Computed values

formula; symmetry; case; method; remark; energy of formation [eV]
ThCr2Si2-type SrCo2Si2; I4/mmm; neutral Si-on-Co antisite, 25-atom cell, from the pure elements; optB86b-vdW; doubtful: it includes the strain energy of another functional's geometry; 1.4